formula & space group & theory & remark & result \\
\hline
P213 RuSi(100) on I4/mmm CaO2(001) & - & r²SCAN+rVV10 & - & work of interfacial separation 3.47 J/m²; minimum interfacial distance 1.65 Å; potential step due to the interface dipole 0.503 eV \\
D03 Fe$_{3}$Si(100)/face-centered cubic Au(100) interface, fit 2 & - & r²SCAN+rVV10 & - & work of interfacial separation 4.08 J/m²; minimum interfacial distance 2.68 Å; CPD -1.13 eV \\
InAs/AlAs$_{1-x}$Sb$_{x}$ (x = 0.6875) interface (substrate: GaSb(110)) & - & HSE06+SOC & - & conduction band discontinuity ΔE$_{c}$ (positive if higher in AlAs$_{0.3125}$Sb$_{0.6875}$) 1.32 eV; valence band discontinuity ΔE$_{v}$ (positive if higher in InAs) -0.114 eV; calculated bandgap of InAs 0.253 eV; calculated bandgap of AlAs$_{0.3125}$Sb$_{0.6875}$ 1.46 eV \\
cubic BN(110)/tetragonal CdSnAs$_{2}$(101) interface, fit 2 & - & r²SCAN+rVV10 & - & work of interfacial separation 0.332 J/m²; minimum interfacial distance 2.23 Å; potential step due to the interface dipole 0.411 eV \\
monolayer BiOCl on TiN(100) & - & r²SCAN+rVV10 & - & unrelaxed work of separation W$_{sep}$ 0.542 J/m²; vertical distance between the monolayer and the surface 2.90 Å; contact work function 2.89 eV; vacuum level (VL) shift due to the added sheet 1.20 eV \\
Ti3N & R-3c & r2SCAN & - & ΔE$_{f}$ -1.1 eV/atom \\
cubic RbI(100)/cubic Si(100) interface & - & r²SCAN+rVV10 & - & minimum interfacial distance 2.81 Å; potential step due to the interface dipole -1.81 eV \\
hexagonal BeO(0001)A/rhombohedral MoS$_{2}$(0001) interface & - & r²SCAN+rVV10 & - & work of interfacial separation 0.377 J/m²; minimum interfacial distance 3.02 Å; potential step due to the interface dipole 0.0747 eV \\
R-3 CaPdF6(01-12) on F-43m SiGe(110) & - & r²SCAN+rVV10 with HSE06 band edges & - & valence band discontinuity ΔE$_{v}$ (positive if higher in CaPdF$_{6}$) -3.54 eV; conduction band discontinuity ΔE$_{c}$ (positive if higher in CaPdF$_{6}$) -0.115 eV \\
orthorhombic NiSi(001)/tetragonal LaOCl(001) interface & - & r²SCAN+rVV10 & - & minimum interfacial distance 2.41 Å; potential step due to the interface dipole 0.486 eV \\
hexagonal Ti(0001)/tetragonal KGa$_{3}$(110) interface & - & r²SCAN+rVV10 & this method failed a lab check: work of separation & work of interfacial separation 2.21 J/m² \\
orthorhombic Bi$_{2}$O$_{2}$S(110)/rhombohedral Bi$_{2}$GeTe$_{4}$(0001) interface & - & r²SCAN+rVV10 & - & work of interfacial separation 0.275 J/m²; minimum interfacial distance 3.30 Å; potential step due to the interface dipole -0.0218 eV \\
rhombohedral Cs$_{2}$O(0001)/trigonal HfSe$_{2}$(0001) interface & - & r²SCAN+rVV10 & - & work of interfacial separation 0.512 J/m²; minimum interfacial distance 3.48 Å; potential step due to the interface dipole -3.40 eV \\
Fm-3m Ag(100) on Fm-3m SrO(100) & - & r²SCAN+rVV10 with HSE06 band edges & this method failed a lab check: a barrier's change between two metals on one substrate & barrier height Φ$_{Bn}$ 2.41 eV; barrier height Φ$_{Bp}$ 2.37 eV \\
P6/mmm LaGa2(0001) on Fm-3m CoSi2(111) & - & r²SCAN+rVV10 & - & work of interfacial separation 2.65 J/m²; minimum interfacial distance 2.84 Å; CPD -1.86 eV \\
Fd-3m LaRh2(110) on Pm-3m SrHg(110) & - & r²SCAN+rVV10 & - & work of interfacial separation 2.26 J/m²; minimum interfacial distance 2.66 Å; CPD 1.05 eV \\